At the r2SCAN level, CoRhSnZn (space group F-43m) shows an electrons per atom (filled shells, Co 3d) of 8.0, a band centre from the Fermi level (filled shells, Co 3d) of -1.87 eV, an electrons per atom (filled shells, Rh 4d) of 8.7, a band centre from the Fermi level (filled shells, Rh 4d) of -2.70 eV, an electrons per atom (filled shells, Zn 3d) of 10 and a band centre from the Fermi level (filled shells, Zn 3d) of -7.48 eV.

According to r2SCAN, AlCrFe₁₄ (space group P4/mmm) has an electrons per atom (filled shells, Cr 3d) of 5.0, a band centre from the Fermi level (filled shells, Cr 3d) of -3.13 eV, an electrons per atom (filled shells, Fe 3d) of 6.8, a band centre from the Fermi level (filled shells, Fe 3d) of -2.52 eV, an electrons per atom (filled shells, Al 3p) of 2.9 and a band centre from the Fermi level (filled shells, Al 3p) of -3.71 eV.

According to r2SCAN, AuBi₂Ni (space group P-3m1) has an electrons per atom (filled shells, Bi 6p) of 3.3 and a band centre from the Fermi level (filled shells, Bi 6p) of -3.35 eV.

According to r2SCAN, Fe₁₀LaY (space group Pmmm) has an electrons per atom (filled shells, Fe 3d) of 6.7 and a band centre from the Fermi level (filled shells, Fe 3d) of -2.45 eV.